Computed values

In3NSb2 (I-4m2) | DFT-PBEsol | E_f: 0.22 eV/atom
ordered Pd2ZnSn0.5Ge0.5 (P4/mmm), neutral Zn-site vacancy (VZn) (8-fold site), 32-atom supercell | DFT-PBEsol | DOS within ~0.4 eV of EF: 0.427 states/eV per atom
Y3NiSn5 (P-62m), (10-10) surface, 6.6 Å film | MACE-MPA-0 (machine-learned potential) | E_surf: 0.63 J/m²
CsCaI3 (R-3c) | DD-r²SCANH | theoretical largest gap near EF: 6.281 eV | theoretical energy gap between occupied and unoccupied states: 6.281 eV
La2Ir(10-10) slab (P-3m1), t_film = 10.9 Å | DFT (r2SCAN) | DOS within ~0.2 eV of EF: 0.964 states/eV per atom
CaZrCu2 (P4/mmm), Ti atom occupying a Zr lattice site (TiZr), 1/8 substitution | DFT (r2SCAN) | energy of substitution: 0.17 eV
Au6CuIn3 (R-3), Pd atom occupying an Au lattice site (PdAu) (next to 5 Au, 1 Cu and 5 In), 1/24 substitution | DFT (r2SCAN) | lattice parameter along the a axis: 11.89 angstrom | unit-cell edge length c: 9.215 angstrom | doped-site bond distance d_avg, averaged over the 11 nearest neighbours: 2.883 angstrom | ΔV_atom/V_atom: -0.529 %
Ru2CoNi2Al5 (P4/mmm), neutral Ni vacancy, 40-atom cell | optPBE-vdW (remark: doubtful) | total magnetization of the cell: 1.696 μ_B
CaLaCuGa, film, in (110) orientation,, ~10 Å thick, outermost Ca replaced by Sr | hybrid DFT (HSE06) | DOS within ~0.2 eV of EF: 0.384 states/eV per atom
W2STe3 (P-3m1), Nb substituting for W (next to 6 Te), 8.33% Nb | r²SCAN+rVV10 (remark: doubtful: the moment doesn't fit the electron count, so bands are partly filled on this k-mesh) | total magnetization of the cell: 0.587 μ_B | largest single-site spin moment (m_max): 0.117 μ_B
Hf2ZrNbN4 (I-4m2), (100) surface, 4.5 Å film | PBEsol+DMFT | largest long-lived d-shell local moment in the paramagnetic state: 0.177 μ_B | max. instantaneous d moment: 1.595 μ_B | quasi-particle mass in units of the bare band mass: 1.053
WSi2C3(100) slab (Imm2), t_film = 6.1 Å | hybrid DFT (HSE06) | WF: 4.66 eV
MgMo2Si2(100) slab (P4/mbm), t_film = 13.2 Å | DFT-PBEsol | E_surf: 2.63 J/m²
Ag3AuSn4Sb4 (Pc) | DFT (r2SCAN) (remark: doubtful: it includes the strain energy of another functional's geometry) | E_f: 0.10 eV/atom
SrPd3P (C2/m), neutral Pd-site vacancy (VPd) (12-fold site), 30-atom supercell | EV93 | DOS within ~0.4 eV of EF: 0.430 states/eV per atom
In4NP2As (Pmm2), Sb atom occupying a N lattice site (SbN), 1/4 substitution | hybrid DFT (HSE06) | DOS within ~0.4 eV of EF: 0.048 states/eV per atom
LuPd2Si(100) slab (Pnma), t_film = 10.7 Å | DFT-PBEsol | E_surf: 1.95 J/m²
ordered Hf0.25Zr0.75N(110) slab (P4/mmm), t_film = 4.5 Å | DFT-PBEsol (remark: doubtful) | DOS within ~0.2 eV of EF: 0.451 states/eV per atom
ordered Al0.5In0.5VO4 (C2/m) | revTPSS (remark: doubtful: it includes the strain energy of another functional's geometry) | E_f: -2.25 eV/atom
Te(001) slab (Pm-3m), t_film = 9.7 Å | DFT (LDA) (remark: doubtful) | WF: 4.62 eV [expt.: Te (amorphous): work function = 4.95 eV]
Ba3P2S8 (P-3m1) | SG4 | median optical transition energy E_med: 6.123 eV
Co2Pt3Ni4 (C2/m) | r²SCAN+rVV10 | DOS within ~0.2 eV of EF: 0.828 states/eV per atom | near-EF spin polarization: -68.93 % | largest single-site spin moment (m_max): 2.123 μ_B
Mg6TiO8 (Fm-3m), Ga substituting for Mg, 16.7% Ga | DFT (r2SCAN) (remark: doubtful) | total magnetization of the cell: 0.984 μ_B | largest single-site spin moment (m_max): 0.669 μ_B
Sc3Ag4Ge2 (P31m), neutral Ag vacancy (9-fold site), 27-atom cell, from the pure elements | DFT (r2SCAN) | E_f: 0.36 eV
Y2ScInN4 (Pmm2), As substituting for N (next to 3 In, 2 Sc and 1 Y), 1 in 16 | GW (G₀W₀@r²SCAN) | theoretical largest gap near EF: 0.950 eV | theoretical energy gap between occupied and unoccupied states: 0.950 eV
IrCo2Ga (F-43m) | r²SCAN+rVV10 | DOS within ~0.2 eV of EF: 0.820 states/eV per atom | mean Fermi velocity ⟨vF⟩: 2.909 10⁵ m/s | near-EF spin polarization: -60.84 % | largest single-site spin moment (m_max): 2.013 μ_B
AgIn2Te3I (Cm) | hybrid DFT (HSE06) | theoretical largest gap near EF: 1.315 eV | theoretical energy gap between occupied and unoccupied states: 1.315 eV
ZrCoPt2, film, in (100) orientation,, ~8 Å slab cut parallel to {110} of the tetragonal parent structure, with Ni occupying the outermost Co sites | hybrid DFT (HSE06) | theoretical band gap: 0.00 eV
V5RuFe4 (P4/mmm) | TM | DOS within ~0.2 eV of EF: 1.125 states/eV per atom | near-EF spin polarization: 52.68 % | largest single-site spin moment (m_max): 1.252 μ_B
Sr6PdNi (P-31c), Li atom occupying a Pd lattice site (LiPd), 1/4 substitution | DFT (r2SCAN) | lattice parameter along the a axis: 7.436 angstrom | unit-cell edge length c: 14.50 angstrom | doped-site bond distance d_avg, averaged over the 6 nearest neighbours: 3.337 angstrom | ΔV_atom/V_atom: 2.641 %
Pd4BiSe (C2/m), Ag substituting for Pd (next to 1 Bi, 7 Pd and 3 Se), 1 in 16 | DFT (r2SCAN) | lattice parameter along the a axis: 7.393 angstrom | lattice parameter b: 16.16 angstrom | unit-cell edge length c: 4.669 angstrom | doped-site bond distance d_avg, averaged over the 11 nearest neighbours: 2.906 angstrom | ΔV_atom/V_atom: 1.168 %
SrTcO3 (C2/m) | hybrid DFT (HSE06) | theoretical largest gap near EF: 1.632 eV | theoretical energy gap between occupied and unoccupied states: 1.632 eV